Computed values

Calculations on a defect pair of the Cu interstitial and Lu at the Hf position in monoclinic hafnium(IV) oxide (charge +1, spin 1/2, about C1 symmetry, nucleus: Cu with 4 O at 1.90 to 1.92 Å and 2 Hf at 2.55 Å, part of the defect and with the most spin) with r2SCAN on HSE06 geometries (remark: transition-metal guests' couplings missed their lab check; the orbital term is left out, and may be large) yield an anisotropic part (A∥ − A_iso)/2 of the ⁶³Cu hyperfine interaction of -224 MHz.
With r2SCAN on HSE06 geometries, we obtain for a defect pair of Hf at the Si position and As at the Si position in quartz (silicon(IV) oxide) [P3₂21, trigonal] (charge 0, spin 1/2, about C1 symmetry, nucleus: O with 1 Si at 1.62 Å and 1 As at 1.79 Å, 1.79 Å from the atom with the most spin) (remark: this charge is never the stable one) a quadrupolar coupling constant χ of oxygen-17 of -6.31 MHz and a net spin within the atom's Voronoi cell of 0.187 electrons.
With r2SCAN on HSE06 geometries, we obtain for Ga on Al's site next to a vacancy of N in wurtzite AlN [P63mc] (charge +2, spin 1/2, about Cs symmetry, nucleus: Al with 4 N at 1.87 to 1.91 Å, 3.02 Å from the atom with the most spin, mean of 2 alike) a net spin within the atom's Voronoi cell of 0.004 electrons.
Calculations on a Cl atom (bonded to Si of the surface) of reacted ZrCl4 (split into Cl3Zr (on Si) and Cl (on Si)) on bare Si(111), with adatoms and rest atoms (2×2) (coverage 0.65 per nm²) with r2SCAN on r2SCAN+rVV10 geometries (remark: the real surface's full reconstruction is left out; other products may be lower) yield a ground-state QTAIM charge of Cl of -0.76 e, a Bader charge on core-ionised Cl, counting the hole's positive charge of -0.04 e and an adsorbate's uptake of Bader electrons in response to core ionisation (overstates the charge transfer) of 0.22.
With ωB97M-V/SMD//B3LYP-D4 with 12 explicit outer waters, we obtain for the monocation [Zr(C₂H₄NO₂)(OH)₂(H₂O)₃]⁺ in water solution (pentagonal bipyramidal, singlet, ligand bound by 1 amine N and 1 carboxyl O; ligand, in any protonation state: glycinate) a total intrinsic atomic orbital (IAO) charge on the outer waters of 0.21 e.
Calculations on CH₃CCH* → CH₃CC* + H* on Si/Ti-terminated Ti₅Si₃(0001) with RPBE//rev-vdW-DF2 (remark: not checked against measurements; the program warned about an electronic state) yield a ΔEr (each adsorbed species calculated separately) of -0.52 eV.
Calculations on a defect pair of the O vacancy and Y at the Al position in α-aluminum(III) oxide (net spin moment: 1 μB for charge +1, 0 μB for charge 0) with HSE06 hybrid DFT (remark: such values missed their lab check) yield a relaxation energy in charge state +1, from the equilibrium geometry of charge state 0 of 1.46 eV, a HR factor, q = +1, starting at the q = 0 geometry of 22, an effective phonon frequency ħΩ for charge state +1 in the +1/0 configuration coordinate diagram of 58 meV, a relaxation energy in charge state 0, from the equilibrium geometry of charge state +1 of 1.42 eV, a HR factor, q = 0, starting at the q = +1 geometry of 21 and an effective phonon frequency ħΩ for charge state 0 in the +1/0 configuration coordinate diagram of 59 meV.
With HSE06 on r2SCAN geometries, we obtain for an O atom (bonded to 1 In and 2 Ga; to 2 In and 2 Ga without the defect; 2.92 Å from the defect) at an O vacancy (charge +2; the missing O was bonded to 2 Ga and 1 Zn; nearest metals Ga at 1.8 Å, Zn at 1.9 Å, Ga at 2.7 Å, Ga at 2.7 Å and Ga at 3.4 Å) in amorphous indium gallium zinc oxide with an atomic ratio of In:Ga:Zn = 2:1:1 (remark: such values missed their lab check; a learned potential made the glass) an oxygen-17 quadrupolar coupling C_Q of -3.22 MHz.
With G0W0@ωB97X-D3(BJ)//ωB97X-D3(BJ), we obtain for gaseous Nb(NMe2) (name: (dimethylamido)niobium) (remark: not checked against measurements) a negative of the energy of occupied level 13 relative to vacuum, counted from the highest, degenerate levels grouped of 37.1 eV and a negative of the energy of occupied level 14 relative to vacuum, counted from the highest, degenerate levels grouped of 38.3 eV.
With optB88-vdW//rev-vdW-DF2, we obtain for the reaction Cu(hfac)(cod)* → Cu(CF3C(O)CC(CF3)O)(cod)* + H* on Al/Cu-terminated η2-CuAl(001) (axes b < c < a) (cod: 1,5-cyclooctadiene, hfac: hexafluoroacetylacetonate) (remark: the same calculation in rev-vdW-DF2 missed its lab check; an adsorbed state has a lower form, perhaps behind a barrier; it probably has a faster way to split) a barrier height from the adsorbed reactant to the transition state of 2.53 eV.
Calculations on the band of the scissor of NH2 bonded to Si (3 modes per cell) at the reacting site before the step N-H* + SiPh(OMe)3 → N-SiPh(OMe)2* + MeOH on β-Si₃N₄(0001) functionalized with NH₂ at 6.0/nm² and NH at 6.0/nm² (simulation cell of 1.5 nm²) with rev-vdW-DF2 (remark: not checked against measurements) yield an IR intensity per cell with the field normal to the surface of 86 km/mol.
Calculations on a Ga atom (bonded to 4 O; 3.01 Å from the defect) at an O vacancy with one H 2.4 Å away (charge -1; as H on metal; the missing O was bonded to 1 In, 1 Ga and 2 Zn; the metals nearest to the vacant site are In at 1.7 Å, In at 1.9 Å, Ga at 2.5 Å, In at 2.5 Å and In at 3.4 Å) in amorphous indium gallium zinc oxide with an atomic ratio of In:Ga:Zn = 3:2:1 with LAK on r2SCAN geometries (remark: such values missed their lab check; a learned potential made the glass; it may ionize in a larger cell; metals trap two of the electrons, and in HSE06 such forms are almost never as stable as charge +1) yield a ⁷¹Ga quadrupolar coupling constant C_Q of 15.0 MHz.
With RPBE, we obtain for Sn solute at the Σ9(221)[11̄0] STGB in fcc Rh (areal solute density 1/0.87 nm⁻²) (remark: the same calculation in r2SCAN missed its lab check) an energy change on moving the solute from a substitutional site in bulk Rh to the most stable segregation site of -0.25 eV.
With PBEsol ΔSCF on r2SCAN+rVV10 geometries, we obtain for an F atom (in ClF2; bonded to Cl) of reacted ClF3 (split into ClF2 (on In and O) and F (on Zn)) on clean a-InGaZnO₄ slab (θ = 0.86 nm⁻²) (remark: not checked against measurements; one small patch, and a learned potential made the glass; other products may be lower; less sure, as electrons probably drifted into a level that the hole pulls down) a core-level F 1s binding-energy shift relative to F bonded to Cl in gaseous ClF₃, a mean over 3 such atoms of -1.19 eV.